Computed values

HSE06 gives Zn on Si's site next to a vacancy of Si in diamond cubic Si in Fd-3m (charge -1, spin 1/2, about Cs symmetry, nucleus: Si with 3 Si at 2.35 to 2.39 Å and 1 Zn at 2.73 Å, 5.51 Å from the atom with the most spin) a spin-up minus spin-down electron count in the atom's Voronoi cell of 0.184 electrons, a local s-channel spin population (PAW-sphere projection) of 0.027 electrons, a local p-channel spin population (PAW-sphere projection) of 0.065 electrons and an integrated d spin density inside the atomic PAW sphere of -0.001 electrons.